| Crystal | Symmetry | Case | Method | Remark | Result |
|---|---|---|---|---|---|
| bare Si(100)-p(2×2) with buckled dimers | - | reaction Si(OEt)4 → Si(OEt)3* + OEt* (dissociative adsorption), slab area 1.18 nm² per cell | r2SCAN+rVV10 | so low a frequency is only rough | lower bound on the imaginary barrier frequency ω‡ 35 cm^-1 |
| OH-terminated anatase TiO2(001) with 4.7 terminal OH groups per nm² | - | reaction O-Ti(OiPr)3* → O-TiH(OiPr)2* + Me2C=O (β-hydride elimination; following O-H* + Ti(OiPr)4 → O-Ti(OiPr)3* + iPrOH; the grafted Ti is bonded to one O and one OH of the surface), periodic surface cell, 1.28 nm² | rev-vdW-DF2//r2SCAN+rVV10 | not checked against measurements; the saddle may be that of another motion | activation energy E_a 2.18 eV; reverse barrier height with respect to the products in their adsorbed state 0.24 eV |
| InGaZnO4 | P2/m | N on O's site next to Si on Ga's site, with its cations ordered, on the O site with 2 Ga + 2 Zn neighbours at a mean 2.03 Å, net spin 1 μB at charge +3 and 0 μB at charge +2 | HISS | the pair isn't bound at some charges; such values missed their lab check | emission bandwidth at 0 K for electron capture by a center of charge +3 0.54 eV |
| first transition state in the aqueous cleavage of the In-O bond of In(OH)2(H2O)-OSi(OH)3 (a cluster model of a silicate of In) by HF with H3O⁺ | - | 3 further explicit waters, etchant at 1 mol/L, its parts already together, a path on which the metal first binds the new group; at this point: In-F forms | B3LYP-D4/C-PCM | - | In–O_LG distance (LG: leaving group) 2.058 Å; absolute value of the imaginary frequency 98 cm^-1; bond-forming In–F distance 2.603 Å; angle between the forming bond and the leaving-group bond 87 degrees |
| bixbyite indium sesquioxide | Ia-3 | Hg_In center, 6-fold O-coordinated In site, mean distance 2.19 Å, total magnetic moment 0 μB for q = +1 and 1 μB for q = 0 | HISS | a lower electronic state was found; such barriers missed their lab check, and real ones can be far lower | classical electron capture barrier at charge +1 from the configuration coordinate diagram 0.21 eV; nonradiative electron capture barrier in the Marcus approximation, charge state +1 before capture 0.32 eV |
| non-crystalline In–Ga–Zn oxide with [In]:[Ga]:[Zn] = 5:1:6 | - | Zn atom (with a share of the trapped electrons; neighbours O at 1.93, 2.01 and 2.09 Å; nearest metal In at 2.62 Å; 4.12 Å from the defect) at interstitial H (charge -1; as a hydroxyl; nearest metals Ga at 2.4 Å, In at 2.5 Å, Ga at 2.5 Å, Zn at 2.6 Å and Zn at 2.6 Å) | LAK ΔSCF on r2SCAN geometries | not checked against measurements; a learned potential made the glass; it may ionize in a larger cell; metals trap two of the electrons, and in HSE06 such forms are almost never as stable as charge +1; includes a lasting rearrangement of the glass; without the cell's charged background, about 0.2 eV higher per unit of positive charge | XPS chemical shift ΔE_b of the Zn 2p level relative to its mean in the defect-free film -0.35 eV |
| GaSb (F-43m) with Sn on 3.12% of the Ga sites (5.5×10²⁰ cm⁻³) | - | periodic array of neutral dopants, at the undoped r2SCAN+rVV10 lattice, no spin-orbit coupling | LAK on r2SCAN geometries | the same calculation in HSE06 missed its lab check; the sampled k-points may miss some valleys | Fermi energy E_F above the valence-band maximum (VBM) 1.184 eV; absorption-edge blueshift 0.459 eV; electron conductivity effective mass 0.181 m_e; unscreened Drude plasma energy 2.04 eV |
| the third intermediate in the aqueous oxidation of the Cd-Se bond of Cd(OH)(H2O)2-SeH (a cluster model of CdSe) by Br2 | - | 3 further explicit waters, etchant at 1 mol/L, multistep oxidation; at this point: with the bond whole and no new group other than water on the metal after the oxidant has split | ωB97M-V/SMD//B3LYP-D4 | - | Wiberg bond order (WBO) of the cadmium–selenium bond to the leaving group 0.14; net atomic charge of the cadmium centre from intrinsic atomic orbitals 1.53 e; IAO atomic charge on the departing Se atom 0.12 e |
| zincblende indium(III) phosphide | F-43m | C_P–P_In, charge -1, C3v symmetry, local vibrational mode: the 4th highest of 6, in a phonon gap | r²SCAN | its lab check passed, but had no case like this | harmonic wavenumber ν̃ 222 cm^-1; ω_harm (¹²C → ¹³C at the defect's C) 222 cm^-1 |
| C (carbon) | Fd-3m | Cu_i center, charge state -2, 1 unpaired electron, free-carrier scattering neglected, defect concentration 1 × 10²⁰ cm⁻³ | r2SCAN + T-matrix and Boltzmann transport | this method missed its lab check on dopants that give free carriers; leaves out scattering by the defect's spin or reorientation | κ_L at 200 K 520 W/m·K; κ_L at 400 K 307 W/m·K; κ_L at 600 K 289 W/m·K |
| H interstitial near the Al2O3/4H-SiC(0001) interface | - | 4.6 Å from interface 2 on the amorphous Al2O3 side, C face (000-1) of 4H-SiC, q = +1: 1 O bonds, q = -1: 1 O bonds | HSE06 | one site in one model; shallow levels aren't counted; includes a wider rearrangement of the stack; involves a charge that breaks a bond of the interface's own; the H stays a proton, with its electrons on the stack's own atoms; its depth differs with its charge | stable charge state in the p-type limit (E_F at the top of the 4H-SiC valence band) 1 e; thermodynamically stable charge state with the Fermi level at the 4H-SiC CBM -1 e |
| surface-hydroxylated m-ZrO2(-111) (4.5 OH_br/nm²) | - | Cl atom (bonded to Al, and to Zr of the surface) of intact adsorbed AlCl3, 0.75 nm⁻² coverage | PBEsol ΔSCF on r2SCAN+rVV10 geometries | its lab check passed, but had no case like this; a bond of the surface opens | E_B(Cl 2p3/2) (adsorbate-free surface E_vac = 0, calibrated to one experimental line) 203.54 eV |
| heavily manganese-doped silicon (Fd-3m, 3.12% of sites substituted, 1.5×10²¹ cm⁻³) | - | neutral dopants arranged periodically, fixed undoped r2SCAN cell, without spin-orbit interaction | LAK on r2SCAN geometries | not checked against measurements; its carriers are neither clearly free nor bound | minority-spin energy shift of the lowest split CBM component (doped minus undoped) -0.029 eV; minority-spin spectral weight of the lowest CBM sublevel 76 %; dopant-induced shift ΔE of the second-lowest sublevel of the minority-spin conduction-band edge 0.754 eV; host CBM character of the second-lowest CBM-derived minority-spin level 10 % |
| the aqueous equilibrium [Al(C2H4NO2)2(H2O)2]⁺ + C2H4NO2⁻ ⇌ [Al(C2H4NO2)3] + 2 H2O | - | ligand, in any protonation state: glycinate | DLPNO-CCSD(T)/CBS//B3LYP-D4 plus ωB97M-V/SMD solvation with no outer waters | the same calculation in ωB97M-V/SMD missed its lab check; the method's mean absolute error on like measurements is 9.5 log units | lg K for complex formation at 25 °C 15.6 |
| reaction Si2H6* + Br* → SiH3SiH2* + HBr* on Si-terminated tetragonal WSi2(112) precovered with 6.4 Br per nm² | - | cell cross-section 1.24 nm^2 | optB88-vdW//rev-vdW-DF2 | the same calculation in rev-vdW-DF2 missed its lab check on clean surfaces' barriers; the layer has a lower arrangement that the search missed; the surface itself rearranges; the layer rearranges into a higher form than its reference, and a lower one may exist | change in transition-state energy from the clean surface, with both energies relative to the gas 1.45 eV |
| NiSi (nickel monosilicide) | Pnma | freestanding (001) thin film (t = 1.11 nm), 16 atomic planes, both sides ending in Si 0.59 Å above the adjacent Ni plane as cut, ordered F overlayer adsorbed on the upper side at 5.9 atoms nm⁻², current in the [010] direction at 300 K | r²SCAN | not checked against measurements | Sharvin conductance per unit width with E_F shifted by -0.2 eV 7.50 G₀/nm; Sharvin conductance per unit width with E_F shifted by -0.1 eV 8.12 G₀/nm; Sharvin conductance per unit width with E_F shifted by +0.1 eV 7.83 G₀/nm; Sharvin conductance per unit width with E_F shifted by +0.2 eV 7.43 G₀/nm |
| HfZrO4 (hafnium zirconate) | Pc | C_O–La_Hf, polar orthorhombic phase, alternating Hf/Zr (001) layers, charge state +1, O site coordinated by 2 Hf (2.12–2.24 Å) and 2 Zr (2.15–2.26 Å) | r²SCAN | - | Bader partial charge q on one zirconium atom lying 2.7 Å from the defect center 2.53 e; Bader partial charge q on one hafnium atom lying 2.7 Å from the defect center 2.60 e; Bader partial charge q on one zirconium atom lying 2.8 Å from the defect center 2.56 e; Bader partial charge q on one oxygen atom lying 3.2 Å from the defect center -1.34 e; average net Bader charge of 2 oxygen atoms at a distance of 3.3 Å from the defect centre -1.32 e; Bader partial charge q on one oxygen atom lying 3.8 Å from the defect center -1.31 e |
| Ge(001)-(2×1), bare except at the reaction site | - | reaction H* + Br* → HBr(g) (recombinative desorption) at the two atoms of one dimer (Ge-H and Sn-Br), periodic surface cell, 2.56 nm² | HSE06-D3(BJ)//r2SCAN+rVV10 | not checked against measurements; other bonds change too | ΔE to the non-interacting products (reaction energy) 1.98 eV |
| non-crystalline In–Ga–Zn oxide with [In]:[Ga]:[Zn] = 1:1:2 | - | O atom (neighbours Ga at 1.79 Å (which has 4 O), Zn at 1.97 Å (4 O), In at 2.06 Å (5 O); 2.7 Å from the defect) at an O vacancy (charge +2; the missing O was bonded to 2 Ga and 1 Zn; nearest metals Zn at 2.6 Å, Ga at 2.9 Å, Ga at 3.0 Å, Zn at 3.1 Å and Zn at 3.2 Å), 1 eV smearing, energy calibration from the experimental ZnO peak position | r2SCAN with a full core hole | such values missed their lab check; a learned potential made the glass; includes a lasting rearrangement of the glass | O K-edge onset energy (σ = 0.25 Mb) 531.88 eV; O K-edge XAS intensity-weighted average energy (IWAE, 528–548 eV) 538.45 eV; photon energy of the 1st of 3 absorption maxima at the oxygen K edge 535.5 eV; energy of the 2nd of 3 peaks in the O K-edge XANES 543.7 eV; E_peak (O K-edge absorption, peak 3 of 3) 547.1 eV |
| wurtzite GaN | P63mc | As on N's site next to F on N's site, charge +1, spin 1/2, about C1 symmetry, nucleus: F with 3 Ga at 1.99 to 2.29 Å, part of the defect, 2.54 Å from the atom with the most spin | r2SCAN on HSE06 geometries | this charge is never the stable one | local spin population from Voronoi analysis 0.096 electrons |
| Hf(NEtMe)4 adsorbed on α-cristobalite SiO2(101) with 4.9 F per nm² | - | adsorbed as the whole molecule, 0.61 per square nanometre | HSE06-D3//r2SCAN+rVV10 | not checked against measurements | E_slab+ads − E_slab − E_ads,free -0.83 eV |
| RhAl | Pm-3m | I migration by the interstitial mechanism | r2SCAN + harmonic transition-state theory | not checked against measurements; the small cell strains the interstitial, raising its energy; the small cell strains the saddle, raising its energy; most of the impurity would be trapped at vacancies, so a measured diffusivity would be lower | log10 of the diffusion coefficient in m²/s at 100 °C -17.0; log10 of the diffusion coefficient in m²/s at 400 °C -12.6; log10 of the diffusion coefficient in m²/s at 800 °C -10.6; activation energy for diffusion from the Arrhenius slope at 400 °C 0.73 eV; log10 of the diffusion pre-exponential factor D_0 (m²/s) at 400 °C -7.2 |
| wurtzite beryllia | - | diffusion of interstitial Cu, path: the lowest for long-range travel within one plane, charge 0 | PBEsol | a rival form or path lies close; the supercell may bias an open shell's anisotropy; not checked against measurements | strain derivative of the migration barrier for biaxial strain in the (001) plane (tensile positive) 25 meV/%; minimum strain derivative of the migration barrier over orientations, uniaxial stress along [100] (tensile strain positive) 5 meV/%; upper limit over orientations of the slope of hopping barrier versus tensile strain, uniaxial loading along [100] 11 meV/% |
| gas-phase dissociation Pt(vtms)(CO)2⁺ → Pt(CO)2 + SiMe3(vinyl)⁺ | - | vtms: vinyltrimethylsilane | ωB97M-V//ωB97X-D3(BJ) | not checked against measurements | dissociation energy at 0 K 2.40 eV |